Relaxed structures from a DFT study of the reaction N-Zr(C5H5)(NMe2)2* + NH3 + NH3 → N-Zr(C5H5)(NH2)(NMe2)* + HNMe2 + NH3 (co-reactant's ligand exchange; following N-H* + ZrCp(NMe2)3 → N-Zr(C5H5)(NMe2)2* + HNMe2; the grafted Zr is bonded to one NH of the surface) on β-Si3N4(0001) with 6.0 NH2 and 6.0 NH per nm²

They can include metastable forms, forms that only their symmetry keeps from distorting, and reference structures, such as a clean host or a free molecule. Many lattices were held, and may come from another functional. Learned potentials proposed many of the starting structures, and made any amorphous part.

A slab (9 C, 67 H, 73 N, 45 Si and 1 Zr atoms), relaxed in r2SCAN+rVV10 with the first 60 atoms held:
195
Lattice="13.1581 0 0 -6.5791 11.3953 0 0 0 27.5" pbc="T T F"
H 10.907 0.976 6
H 6.859 1.361 6
H 1.971 1.461 6
H 4.328 4.775 6
H 0.28 5.159 6
H 8.55 5.26 6
H -2.251 8.573 6
H 6.859 8.958 6
H 1.971 9.058 6
H 4.546 1.866 6.36
H -0.657 2.727 6.36
H 9.268 3.005 6.359
H -2.033 5.664 6.36
H 5.922 6.525 6.36
H 2.69 6.803 6.359
H 4.546 9.463 6.36
H -0.657 10.323 6.36
H -3.89 10.602 6.359
N 8.772 0 7.197
Si 10.487 0.212 7.197
Si 7.731 1.378 7.197
Si 1.52 2.207 7.197
N -0.203 2.392 7.197
N 4.609 2.426 7.197
N 8.752 2.779 7.197
N 2.193 3.798 7.197
Si 3.908 4.011 7.197
Si 1.152 5.177 7.197
Si 8.099 6.006 7.197
N -1.97 6.225 7.197
N 6.376 6.19 7.197
N 2.173 6.577 7.197
N -4.386 7.597 7.197
Si -2.672 7.809 7.197
Si 7.731 8.975 7.197
Si 1.52 9.804 7.197
N -0.203 9.989 7.197
N 4.609 10.023 7.197
N -4.406 10.375 7.197
N 4.386 0 8.649
N 10.985 1.02 8.649
N 1.97 1.372 8.649
N 6.782 1.406 8.649
Si 5.059 1.591 8.649
Si -1.152 2.42 8.649
Si 9.251 3.586 8.649
N -2.193 3.798 8.649
N 4.406 4.818 8.649
N 0.203 5.205 8.649
N 8.549 5.171 8.649
Si -1.52 5.39 8.649
Si 5.427 6.218 8.649
Si 2.672 7.384 8.649
N 4.386 7.597 8.649
N -2.173 8.617 8.649
N 1.97 8.969 8.649
N 6.782 9.003 8.649
Si 5.059 9.188 8.649
Si -1.152 10.017 8.649
Si -3.908 11.183 8.649
N 8.774 0 10.133
Si 10.495 0.203 10.102
Si 7.738 1.389 10.101
Si 1.506 2.21 10.102
N -0.22 2.396 10.096
N 4.614 2.412 10.091
N 8.761 2.792 10.095
N 2.19 3.8 10.135
Si 3.911 3.998 10.101
Si 1.155 5.191 10.115
Si 8.084 6.007 10.1
N -1.962 6.21 10.094
N 6.361 6.192 10.09
N 2.18 6.59 10.095
N -4.387 7.597 10.135
Si -2.665 7.795 10.099
Si 7.737 8.989 10.103
Si 1.506 9.804 10.102
N -0.218 9.988 10.093
N 4.619 10.014 10.093
N -4.402 10.391 10.095
Si 5.071 1.579 11.549
Si 5.41 6.21 11.544
N 10.999 1.005 11.561
N 1.944 1.379 11.558
N 6.793 1.419 11.553
Si -1.158 2.417 11.559
Si 9.245 3.602 11.556
N 4.418 4.799 11.551
N 0.221 5.235 11.581
N 8.523 5.173 11.556
Si -1.498 5.391 11.557
Si 2.666 7.396 11.557
N 4.383 7.598 11.633
N -2.167 8.595 11.552
N 1.949 8.969 11.554
N 6.792 9.023 11.556
Si 5.073 9.182 11.55
Si -1.165 10.004 11.552
Si -3.918 11.202 11.556
N -2.198 11.389 11.639
N -2.193 3.804 11.653
N -0.153 2.448 12.948
N 4.541 2.432 12.921
N 8.761 2.709 12.933
N -2.06 6.245 12.935
N 6.413 6.25 12.922
N 2.197 6.525 12.947
N -0.159 10.019 12.933
N 4.548 10.035 12.934
N -4.411 10.328 12.939
Si 10.469 0.215 13.008
Si 7.716 1.354 13.019
Si 1.549 2.224 13.023
Si 3.907 4.016 13.011
Si 8.099 6.016 13.009
Si -2.699 7.835 13.012
Si 7.715 8.969 13.023
Si 1.533 9.801 13.014
Si 1.145 5.178 13.077
N 2.202 3.812 13.189
N 8.761 7.602 13.192
N 2.19 11.389 13.173
H 4.112 1.804 13.603
H 9.506 2.678 13.627
H -0.469 3.162 13.608
H -2.545 5.602 13.564
H 2.947 6.511 13.637
H 6.075 6.933 13.601
H 4.115 9.397 13.604
H -3.651 10.285 13.62
H -0.485 10.718 13.604
H -0.64 5.825 14.226
N 10.966 1.073 14.443
N 6.715 1.284 14.418
N 2.118 1.405 14.431
H 11.944 1.355 14.388
N 4.456 4.862 14.414
H 5.445 5.086 14.395
N 8.623 5.144 14.404
N -2.239 8.764 14.391
N 6.711 8.897 14.427
N 2.088 8.978 14.431
H 6.025 2.012 14.544
H 8.292 4.189 14.475
N 0.155 5.223 14.48
H -1.253 8.969 14.489
H 1.797 0.458 14.578
H 1.732 8.042 14.586
H 6.035 9.638 14.552
H 10.851 0.47 15.253
H 7.189 1.038 15.281
H 1.981 1.98 15.258
H 4.228 4.371 15.271
H 8.516 5.636 15.282
H -2.665 8.524 15.275
H 7.203 8.69 15.287
H 2.01 9.545 15.268
H -2.508 6.422 15.581
H 2.549 5.348 15.891
H 3.064 7.019 16.043
H 9.289 1.498 16.156
H 10.465 3.843 16.235
H -0.982 10.537 16.176
H 0.03 9.284 16.363
H -0.824 2.2 16.465
C -2.192 5.994 16.519
H 0.576 1.137 16.641
Zr 0.169 5.069 16.586
C 2.707 6.156 16.624
C -2.285 4.623 16.868
N -0.386 10.071 16.855
N 8.744 1.169 16.952
H 0.378 10.722 17.034
C 0.071 2.019 17.068
N 0.934 3.184 17.082
H 3.533 5.828 17.279
H 8.354 1.996 17.395
N 1.49 6.425 17.358
H 2.709 2.098 17.491
H 9.41 0.785 17.617
C -1.575 6.684 17.583
H -1.345 7.743 17.612
H 1.99 8.432 17.768
C 2.108 2.931 17.894
H 2.75 3.813 17.944
H -0.255 1.735 18.086
C -1.732 4.47 18.162
C 1.64 7.52 18.281
C -1.284 5.737 18.597
H -1.64 3.542 18.71
H 0.694 7.756 18.769
H 1.839 2.655 18.929
H 2.384 7.288 19.06
H -0.793 5.944 19.538

A slab (7 C, 57 H, 71 N, 45 Si and 1 Zr atoms), relaxed in r2SCAN+rVV10 with the first 60 atoms held:
181
Lattice="13.1581 0 0 -6.5791 11.3953 0 0 0 27.5" pbc="T T F"
H 10.907 0.976 6
H 6.859 1.361 6
H 1.971 1.461 6
H 4.328 4.775 6
H 0.28 5.159 6
H 8.55 5.26 6
H -2.251 8.573 6
H 6.859 8.958 6
H 1.971 9.058 6
H 4.546 1.866 6.36
H -0.657 2.727 6.36
H 9.269 3.005 6.359
H -2.033 5.664 6.36
H 5.922 6.525 6.36
H 2.689 6.803 6.359
H 4.546 9.463 6.36
H -0.657 10.323 6.36
H -3.89 10.602 6.359
N 8.772 0 7.197
Si 10.487 0.212 7.197
Si 7.731 1.379 7.197
Si 1.52 2.207 7.197
N -0.203 2.392 7.197
N 4.609 2.426 7.197
N 8.752 2.779 7.197
N 2.193 3.798 7.197
Si 3.908 4.011 7.197
Si 1.152 5.177 7.197
Si 8.099 6.006 7.197
N -1.97 6.225 7.197
N 6.376 6.191 7.197
N 2.173 6.577 7.197
N -4.386 7.597 7.197
Si -2.672 7.809 7.197
Si 7.731 8.975 7.197
Si 1.52 9.804 7.197
N -0.203 9.989 7.197
N 4.609 10.023 7.197
N -4.406 10.375 7.197
N 4.386 0 8.649
N 10.985 1.02 8.649
N 1.97 1.372 8.649
N 6.783 1.406 8.649
Si 5.059 1.591 8.649
Si -1.152 2.42 8.649
Si 9.251 3.586 8.649
N -2.193 3.799 8.649
N 4.406 4.818 8.649
N 0.203 5.205 8.649
N 8.549 5.171 8.649
Si -1.52 5.389 8.649
Si 5.427 6.218 8.649
Si 2.672 7.384 8.649
N 4.386 7.597 8.649
N -2.173 8.617 8.649
N 1.97 8.969 8.649
N 6.782 9.003 8.649
Si 5.059 9.188 8.649
Si -1.152 10.017 8.649
Si -3.908 11.183 8.649
N 8.773 0 10.132
Si 10.494 0.201 10.101
Si 7.738 1.389 10.102
Si 1.506 2.209 10.1
N -0.22 2.393 10.095
N 4.618 2.413 10.094
N 8.759 2.792 10.095
N 2.192 3.8 10.13
Si 3.913 3.999 10.101
Si 1.157 5.19 10.104
Si 8.085 6.006 10.101
N -1.965 6.21 10.093
N 6.361 6.191 10.094
N 2.181 6.59 10.093
N -4.386 7.596 10.133
Si -2.665 7.796 10.1
Si 7.738 8.987 10.101
Si 1.506 9.804 10.103
N -0.218 9.988 10.094
N 4.618 10.011 10.093
N -4.398 10.388 10.093
N 1.952 1.376 11.55
N 10.992 1.003 11.556
N 6.795 1.418 11.556
Si 5.074 1.584 11.555
Si -1.16 2.409 11.559
Si 9.244 3.599 11.557
N 4.416 4.801 11.555
N 0.214 5.223 11.557
N 8.525 5.172 11.559
Si -1.504 5.385 11.553
Si 5.414 6.209 11.553
Si 2.666 7.398 11.554
N 4.385 7.598 11.643
N -2.167 8.597 11.553
N 1.953 8.971 11.556
N 6.793 9.018 11.555
Si 5.073 9.184 11.553
Si -1.163 10.004 11.555
Si -3.913 11.199 11.554
N -2.194 11.393 11.645
N 10.964 3.798 11.651
N -0.151 2.422 12.941
N 4.561 2.445 12.936
N 8.757 2.718 12.94
N -2.049 6.244 12.935
N 6.412 6.225 12.941
N 2.18 6.516 12.93
N -0.157 10.014 12.937
N 4.56 10.045 12.936
N -4.409 10.326 12.937
Si 10.474 0.222 13.014
Si 7.722 1.357 13.019
Si 1.547 2.208 13.016
Si 3.899 4.02 13.012
Si 1.144 5.157 13.033
Si 8.106 6.012 13.016
Si -2.694 7.832 13.013
Si 7.717 8.968 13.019
Si 1.536 9.798 13.022
N 2.199 3.798 13.166
N 8.762 7.6 13.183
N 2.192 11.39 13.182
H 4.118 1.816 13.61
H 9.52 2.663 13.616
H -0.488 3.097 13.628
H -2.533 5.609 13.574
H 2.918 6.508 13.633
H 6.081 6.919 13.614
H 4.133 9.41 13.613
H -3.652 10.285 13.621
H -0.492 10.699 13.616
H -0.639 5.793 14.224
N 10.929 1.123 14.422
N 6.718 1.285 14.422
N 2.133 1.402 14.422
N 4.364 4.883 14.448
N 0.153 5.176 14.435
N 8.669 5.173 14.424
N -2.248 8.747 14.406
N 6.715 8.893 14.426
N 2.098 8.976 14.433
H 11.921 1.3 14.525
H 6.029 2.016 14.542
H 8.37 4.21 14.519
H 5.353 5.1 14.504
H -1.267 8.956 14.53
H 1.817 0.455 14.583
H 1.791 8.031 14.624
H 6.044 9.639 14.555
H 2.012 1.989 15.245
H 10.533 0.761 15.281
H 7.206 1.084 15.284
H 4.074 4.377 15.28
H 8.529 5.685 15.287
H -2.687 8.47 15.273
H 7.213 8.689 15.283
H 2.087 9.536 15.275
H 3.095 6.137 15.92
H -2.272 6.303 15.855
H -0.702 2.502 16.361
Zr 0.64 5.136 16.445
H 0.476 1.217 16.635
N 2.375 6.209 16.64
C -1.672 6.198 16.749
H -0.527 8.109 16.833
C 0.138 2.201 16.998
N 1.198 3.19 16.955
H 2.628 6.962 17.267
C -0.756 7.142 17.264
H 2.77 1.842 17.406
H -2.215 4.151 17.437
C -1.634 5.052 17.579
H 3.102 3.556 17.749
C 2.328 2.786 17.768
H -0.251 2.053 18.021
C -0.148 6.577 18.411
C -0.695 5.288 18.612
H 2.041 2.619 18.821
H 0.609 7.046 19.026
H -0.428 4.596 19.4

A slab (7 C, 57 H, 71 N, 45 Si and 1 Zr atoms), relaxed in r2SCAN+rVV10 with the first 60 atoms held:
181
Lattice="13.1581 0 0 -6.5791 11.3953 0 0 0 27.5" pbc="T T F"
H 10.907 0.976 6
H 6.859 1.361 6
H 1.971 1.461 6
H 4.328 4.775 6
H 0.28 5.159 6
H 8.55 5.26 6
H -2.251 8.573 6
H 6.859 8.958 6
H 1.971 9.058 6
H 4.546 1.866 6.36
H -0.657 2.727 6.36
H 9.269 3.005 6.359
H -2.033 5.664 6.36
H 5.922 6.525 6.36
H 2.689 6.803 6.359
H 4.546 9.463 6.36
H -0.657 10.323 6.36
H -3.89 10.602 6.359
N 8.772 0 7.197
Si 10.487 0.212 7.197
Si 7.731 1.379 7.197
Si 1.52 2.207 7.197
N -0.203 2.392 7.197
N 4.609 2.426 7.197
N 8.752 2.779 7.197
N 2.193 3.798 7.197
Si 3.908 4.011 7.197
Si 1.152 5.177 7.197
Si 8.099 6.006 7.197
N -1.97 6.225 7.197
N 6.376 6.191 7.197
N 2.173 6.577 7.197
N -4.386 7.597 7.197
Si -2.672 7.809 7.197
Si 7.731 8.975 7.197
Si 1.52 9.804 7.197
N -0.203 9.989 7.197
N 4.609 10.023 7.197
N -4.406 10.375 7.197
N 4.386 0 8.649
N 10.985 1.02 8.649
N 1.97 1.372 8.649
N 6.783 1.406 8.649
Si 5.059 1.591 8.649
Si -1.152 2.42 8.649
Si 9.251 3.586 8.649
N -2.193 3.799 8.649
N 4.406 4.818 8.649
N 0.203 5.205 8.649
N 8.549 5.171 8.649
Si -1.52 5.389 8.649
Si 5.427 6.218 8.649
Si 2.672 7.384 8.649
N 4.386 7.597 8.649
N -2.173 8.617 8.649
N 1.97 8.969 8.649
N 6.782 9.003 8.649
Si 5.059 9.188 8.649
Si -1.152 10.017 8.649
Si -3.908 11.183 8.649
N 8.774 0.002 10.129
Si 10.494 0.202 10.101
Si 7.737 1.39 10.101
Si 1.506 2.208 10.101
N -0.22 2.391 10.094
N 4.619 2.413 10.096
N 8.758 2.792 10.094
N 2.192 3.798 10.123
Si 3.912 3.999 10.101
Si 1.157 5.185 10.102
Si 8.084 6.006 10.101
N -1.964 6.21 10.093
N 6.36 6.19 10.095
N 2.181 6.588 10.095
N -4.386 7.596 10.133
Si -2.665 7.797 10.101
Si 7.74 8.988 10.101
Si 1.507 9.808 10.1
N -0.218 9.988 10.095
N 4.62 10.012 10.093
N -4.396 10.389 10.096
Si 2.673 7.405 11.546
N 10.994 1.002 11.556
N 1.951 1.378 11.554
N 6.796 1.414 11.557
Si 5.075 1.59 11.56
Si -1.161 2.41 11.556
Si 9.243 3.599 11.555
N 4.406 4.803 11.553
N 0.213 5.214 11.552
N 8.529 5.173 11.556
Si -1.503 5.383 11.552
Si 5.412 6.203 11.555
N 4.39 7.601 11.644
N -2.166 8.598 11.556
N 1.965 8.982 11.551
N 6.797 9.018 11.555
Si 5.079 9.185 11.552
Si -1.163 10.006 11.557
Si -3.913 11.202 11.559
N 4.386 0.001 11.653
N 10.962 3.797 11.65
N -0.155 2.426 12.939
N 4.575 2.461 12.942
N 8.753 2.719 12.937
N -2.039 6.242 12.936
N 6.42 6.222 12.936
N 2.158 6.535 12.916
N -0.156 10.005 12.941
N 4.567 10.049 12.936
N -4.409 10.323 12.939
Si 10.479 0.226 13.015
Si 7.722 1.356 13.021
Si 1.544 2.215 13.02
Si 3.892 4.024 13.025
Si 1.138 5.168 13.031
Si 8.111 6.009 13.015
Si -2.688 7.826 13.017
Si 7.721 8.962 13.019
Si 1.538 9.802 13.016
N 2.191 3.81 13.151
N 8.768 7.597 13.185
N 2.198 11.391 13.182
H 4.157 1.833 13.632
H 9.518 2.663 13.611
H -0.492 3.105 13.622
H -2.516 5.611 13.586
H 6.083 6.897 13.623
H 4.172 9.407 13.622
H -3.66 10.295 13.631
H -0.489 10.687 13.624
H 2.636 6.844 13.752
H -0.632 5.794 14.272
N 10.927 1.13 14.42
N 6.725 1.279 14.427
N 2.105 1.399 14.426
N 0.185 5.199 14.449
N 8.677 5.167 14.421
N -2.245 8.724 14.423
N 6.714 8.887 14.426
N 2.088 8.973 14.441
H 11.911 1.331 14.54
H 8.364 4.211 14.533
N 4.426 4.721 14.521
H 5.429 4.884 14.528
H 1.787 0.455 14.59
H 6.045 2.013 14.573
H -1.268 8.943 14.563
H 6.064 9.65 14.562
H 3.992 5.595 14.796
H 1.585 8.15 14.753
H 2.21 9.601 15.226
H 10.496 0.829 15.285
H 7.213 1.048 15.283
H 2.079 1.976 15.264
H 8.57 5.688 15.282
H -2.692 8.426 15.28
H 7.208 8.67 15.282
H 10.984 3.53 15.68
H 3.096 3.899 16.067
Zr 0.631 4.89 16.45
H -0.587 7.592 16.489
C -1.666 3.751 16.61
N 2.295 3.731 16.687
H 0.667 8.792 16.804
H -0.483 1.902 16.993
H -2.331 5.832 17.05
N 1.26 6.773 17.081
C 0.265 7.822 17.141
C -0.78 2.896 17.302
C -1.741 4.969 17.33
H 2.546 3.018 17.359
H 2.919 8.025 17.464
H 3.162 6.301 17.822
C 2.433 7.114 17.856
H -0.125 7.975 18.163
C -0.315 3.579 18.455
C -0.912 4.859 18.476
H 2.19 7.312 18.915
H 0.388 3.196 19.182
H -0.752 5.625 19.223

A slab (7 C, 57 H, 71 N, 45 Si and 1 Zr atoms), relaxed in r2SCAN+rVV10 with the first 60 atoms held:
181
Lattice="13.1581 0 0 -6.5791 11.3953 0 0 0 27.5" pbc="T T F"
H 10.907 0.976 6
H 6.859 1.361 6
H 1.971 1.461 6
H 4.328 4.775 6
H 0.28 5.159 6
H 8.55 5.26 6
H -2.251 8.573 6
H 6.859 8.958 6
H 1.971 9.058 6
H 4.546 1.866 6.36
H -0.657 2.727 6.36
H 9.269 3.005 6.359
H -2.033 5.664 6.36
H 5.922 6.525 6.36
H 2.689 6.803 6.359
H 4.546 9.463 6.36
H -0.657 10.323 6.36
H -3.89 10.602 6.359
N 8.772 0 7.197
Si 10.487 0.212 7.197
Si 7.731 1.379 7.197
Si 1.52 2.207 7.197
N -0.203 2.392 7.197
N 4.609 2.426 7.197
N 8.752 2.779 7.197
N 2.193 3.798 7.197
Si 3.908 4.011 7.197
Si 1.152 5.177 7.197
Si 8.099 6.006 7.197
N -1.97 6.225 7.197
N 6.376 6.191 7.197
N 2.173 6.577 7.197
N -4.386 7.597 7.197
Si -2.672 7.809 7.197
Si 7.731 8.975 7.197
Si 1.52 9.804 7.197
N -0.203 9.989 7.197
N 4.609 10.023 7.197
N -4.406 10.375 7.197
N 4.386 0 8.649
N 10.985 1.02 8.649
N 1.97 1.372 8.649
N 6.783 1.406 8.649
Si 5.059 1.591 8.649
Si -1.152 2.42 8.649
Si 9.251 3.586 8.649
N -2.193 3.799 8.649
N 4.406 4.818 8.649
N 0.203 5.205 8.649
N 8.549 5.171 8.649
Si -1.52 5.389 8.649
Si 5.427 6.218 8.649
Si 2.672 7.384 8.649
N 4.386 7.597 8.649
N -2.173 8.617 8.649
N 1.97 8.969 8.649
N 6.782 9.003 8.649
Si 5.059 9.188 8.649
Si -1.152 10.017 8.649
Si -3.908 11.183 8.649
N 8.772 0 10.132
Si 10.493 0.2 10.101
Si 7.737 1.39 10.102
Si 1.505 2.207 10.105
N -0.22 2.392 10.095
N 4.615 2.411 10.095
N 8.758 2.792 10.094
N 2.191 3.797 10.135
Si 3.912 3.998 10.102
Si 1.157 5.189 10.105
Si 8.084 6.007 10.101
N -1.963 6.212 10.093
N 6.36 6.188 10.094
N 2.181 6.589 10.09
N -4.385 7.597 10.134
Si -2.664 7.797 10.101
Si 7.739 8.988 10.101
Si 1.506 9.804 10.101
N -0.219 9.99 10.094
N 4.618 10.011 10.092
N -4.398 10.39 10.094
Si 2.671 7.398 11.549
Si 5.076 9.179 11.55
N 4.387 0.001 11.648
N 10.993 1.002 11.555
N 1.944 1.374 11.566
N 6.794 1.423 11.558
Si 5.073 1.591 11.56
Si -1.168 2.413 11.553
Si 9.243 3.603 11.554
N 10.96 3.802 11.642
N 4.411 4.794 11.555
N 0.215 5.227 11.559
N 8.527 5.174 11.556
Si -1.503 5.386 11.553
Si 5.412 6.201 11.554
N 4.388 7.594 11.636
N -2.163 8.598 11.556
N 1.952 8.97 11.553
N 6.796 9.021 11.554
Si -1.161 10.007 11.556
Si -3.911 11.199 11.555
N -0.171 2.445 12.937
N 4.55 2.452 12.941
N 8.759 2.724 12.939
N -2.039 6.244 12.935
N 6.42 6.225 12.932
N 2.192 6.519 12.927
N -0.155 10.023 12.939
N 4.559 10.039 12.93
N -4.387 10.309 12.935
Si 10.482 0.218 13.012
Si 7.728 1.362 13.018
Si 1.522 2.215 13.025
Si 3.892 4.031 13.028
Si 1.142 5.173 13.036
Si 8.109 6.01 13.015
Si -2.689 7.824 13.014
Si 7.721 8.96 13.017
Si 1.542 9.804 13.014
N 2.184 3.799 13.193
N 8.768 7.597 13.183
N 2.196 11.394 13.178
H 4.155 1.823 13.64
H 9.523 2.668 13.615
H -0.528 3.098 13.635
H -2.496 5.611 13.594
H 2.961 6.459 13.598
H 6.074 6.898 13.618
H 4.137 9.407 13.612
H -3.613 10.229 13.597
H -0.479 10.726 13.606
H -0.562 5.915 14.304
H 1.806 0.347 14.374
N 10.922 1.098 14.427
N 2.012 1.341 14.442
N 6.724 1.293 14.423
N 4.334 4.947 14.413
N 8.671 5.176 14.424
N -2.239 8.733 14.412
N 6.72 8.901 14.424
N 2.107 8.963 14.414
H 8.365 4.218 14.54
N 0.181 5.226 14.454
H 1.834 7.993 14.509
H -1.268 8.998 14.506
H 6.049 9.649 14.542
H 11.892 1.343 14.579
H 6.058 2.042 14.556
H 5.309 5.156 14.568
H 10.498 0.741 15.274
H 7.215 1.076 15.281
H 1.581 1.702 15.288
H 3.826 4.737 15.266
H 8.56 5.703 15.282
H -2.641 8.426 15.288
H 7.224 8.721 15.283
H 2.014 9.469 15.286
H -2.231 4.439 15.899
H 0.096 7.862 16.046
H 2.759 3.084 16.072
H 10.409 2.789 16.179
Zr 0.591 4.729 16.42
C 11.008 3.605 16.608
N 2.414 3.803 16.704
N -0.767 3.215 16.802
C 0.267 7.223 16.901
H 2.485 7.253 17.115
H 11.993 1.2 17.297
H -1.792 6.539 17.423
H 3.082 3.906 17.457
C 1.522 6.902 17.464
H 10.529 3.917 17.555
C -0.728 6.52 17.622
C -0.646 2.088 17.697
H 0.406 1.827 17.842
C 1.3 6.009 18.543
C -0.088 5.773 18.643
H -1.086 2.291 18.69
H 2.063 5.572 19.173
H -0.578 5.124 19.358

A slab (7 C, 57 H, 71 N, 45 Si and 1 Zr atoms), relaxed in r2SCAN+rVV10 with the first 60 atoms held:
181
Lattice="13.1581 0 0 -6.5791 11.3953 0 0 0 27.5" pbc="T T F"
H 10.907 0.976 6
H 6.859 1.361 6
H 1.971 1.461 6
H 4.328 4.775 6
H 0.28 5.159 6
H 8.55 5.26 6
H -2.251 8.573 6
H 6.859 8.958 6
H 1.971 9.058 6
H 4.546 1.866 6.36
H -0.657 2.727 6.36
H 9.268 3.005 6.359
H -2.033 5.664 6.36
H 5.922 6.525 6.36
H 2.69 6.803 6.359
H 4.546 9.463 6.36
H -0.657 10.323 6.36
H -3.89 10.602 6.359
N 8.772 0 7.197
Si 10.487 0.212 7.197
Si 7.731 1.378 7.197
Si 1.52 2.207 7.197
N -0.203 2.392 7.197
N 4.609 2.426 7.197
N 8.752 2.779 7.197
N 2.193 3.798 7.197
Si 3.908 4.011 7.197
Si 1.152 5.177 7.197
Si 8.099 6.006 7.197
N -1.97 6.225 7.197
N 6.376 6.19 7.197
N 2.173 6.577 7.197
N -4.386 7.597 7.197
Si -2.672 7.809 7.197
Si 7.731 8.975 7.197
Si 1.52 9.804 7.197
N -0.203 9.989 7.197
N 4.609 10.023 7.197
N -4.406 10.375 7.197
N 4.386 0 8.649
N 10.985 1.02 8.649
N 1.97 1.372 8.649
N 6.782 1.406 8.649
Si 5.059 1.591 8.649
Si -1.152 2.42 8.649
Si 9.251 3.586 8.649
N -2.193 3.798 8.649
N 4.406 4.818 8.649
N 0.203 5.205 8.649
N 8.549 5.171 8.649
Si -1.52 5.39 8.649
Si 5.427 6.218 8.649
Si 2.672 7.384 8.649
N 4.386 7.597 8.649
N -2.173 8.617 8.649
N 1.97 8.969 8.649
N 6.782 9.003 8.649
Si 5.059 9.188 8.649
Si -1.152 10.017 8.649
Si -3.908 11.183 8.649
N 8.773 0 10.132
Si 10.493 0.201 10.101
Si 7.738 1.389 10.102
Si 1.506 2.209 10.101
N -0.22 2.393 10.095
N 4.617 2.413 10.094
N 8.759 2.792 10.095
N 2.192 3.8 10.13
Si 3.913 3.999 10.102
Si 1.157 5.19 10.105
Si 8.084 6.006 10.102
N -1.965 6.21 10.093
N 6.36 6.191 10.094
N 2.181 6.59 10.093
N -4.387 7.596 10.134
Si -2.666 7.797 10.1
Si 7.737 8.987 10.102
Si 1.506 9.804 10.103
N -0.219 9.988 10.094
N 4.617 10.011 10.093
N -4.399 10.388 10.094
N 10.992 1.003 11.556
N 1.951 1.376 11.551
N 6.794 1.419 11.556
Si 5.074 1.584 11.555
Si -1.161 2.41 11.558
Si 9.244 3.599 11.557
N 4.416 4.801 11.555
N 0.214 5.224 11.559
N 8.525 5.172 11.559
Si -1.505 5.385 11.554
Si 5.414 6.209 11.553
Si 2.666 7.398 11.555
N 4.385 7.598 11.644
N -2.167 8.597 11.554
N 1.952 8.972 11.556
N 6.793 9.019 11.555
Si 5.073 9.184 11.553
Si -1.163 10.004 11.555
Si -3.914 11.199 11.554
N -2.194 11.392 11.645
N 10.963 3.799 11.651
N -0.153 2.423 12.94
N 4.558 2.444 12.935
N 8.757 2.719 12.94
N -2.05 6.245 12.935
N 6.412 6.226 12.942
N 2.18 6.517 12.931
N -0.158 10.014 12.937
N 4.559 10.046 12.936
N -4.409 10.327 12.937
Si 10.473 0.222 13.013
Si 7.722 1.358 13.019
Si 1.546 2.208 13.017
Si 3.898 4.02 13.012
Si 1.143 5.158 13.035
Si 8.105 6.012 13.016
Si -2.695 7.832 13.014
Si 7.717 8.968 13.02
Si 1.536 9.798 13.022
N 2.198 3.799 13.167
N 8.761 7.601 13.184
N 2.192 11.391 13.182
H 4.114 1.816 13.609
H 9.521 2.662 13.616
H -0.489 3.099 13.627
H -2.534 5.61 13.575
H 2.917 6.51 13.634
H 6.081 6.922 13.613
H 4.133 9.41 13.613
H -3.651 10.284 13.621
H -0.492 10.7 13.616
H -0.641 5.794 14.226
N 10.929 1.123 14.421
N 6.717 1.286 14.422
N 2.126 1.402 14.425
N 4.367 4.881 14.448
N 0.151 5.177 14.438
N 8.668 5.173 14.425
N -2.249 8.747 14.407
N 6.714 8.894 14.426
N 2.098 8.977 14.433
H 11.92 1.301 14.522
H 6.027 2.016 14.539
H 8.369 4.21 14.52
H 5.356 5.102 14.495
H -1.268 8.957 14.533
H 1.813 0.453 14.578
H 1.791 8.032 14.624
H 6.044 9.64 14.555
H 1.991 1.985 15.249
H 10.536 0.76 15.281
H 7.205 1.089 15.285
H 4.089 4.369 15.28
H 8.525 5.685 15.287
H -2.691 8.473 15.273
H 7.213 8.691 15.283
H 2.088 9.538 15.275
H 3.1 6.104 15.917
H -2.274 6.311 15.88
H -0.75 2.503 16.35
Zr 0.634 5.126 16.449
H 0.415 1.204 16.625
N 2.386 6.175 16.644
C -1.668 6.203 16.769
H -0.509 8.107 16.841
C 0.084 2.192 16.99
N 1.155 3.168 16.953
H 2.652 6.916 17.278
C -0.74 7.142 17.273
H 2.706 1.799 17.41
H -2.216 4.16 17.464
C -1.629 5.058 17.601
C 2.275 2.748 17.771
H 3.062 3.507 17.758
H -0.311 2.045 18.011
C -0.126 6.574 18.417
C -0.68 5.289 18.624
H 1.981 2.583 18.823
H 0.642 7.036 19.022
H -0.407 4.594 19.408
